* monoclinic Zr₂FeNi₆ intermetallic [C2/m, no. 12], (131̄) slab: r²SCAN surface energy σ 2.42 J/m^2
* tetragonal Hf₅VSi₄ (hafnium vanadium silicide) [P4/m, no. 83], (110) slab: r²SCAN surface energy σ 2.29 J/m^2
* orthorhombic Zn₄Ge₂O₇(O₃) [Imm2, no. 44], (010) slab: r²SCAN surface energy σ 0.87 J/m^2
* monoclinic Ba₅Bi₂O₂ (barium bismuth oxide) [Cc, no. 9], (101̄) slab: r2SCAN+rVV10 (remark: perhaps lowered by a distortion) surface energy σ 0.61 J/m^2
* HfTi2N2 [Immm], (011) surface: r²SCAN surface energy σ 2.32 J/m^2
* monoclinic Ba₃HfTa₄O₁₅ (barium hafnium tantalum oxide) [Pc, no. 7], (100) slab: r²SCAN surface energy σ 1.10 J/m^2
* hexagonal titanium diboride(0001): r²SCAN surface energy σ 4.42 J/m^2
* monoclinic AgGe₃Te₄(201̄) [Pm, no. 6]: r²SCAN surface energy σ 0.30 J/m^2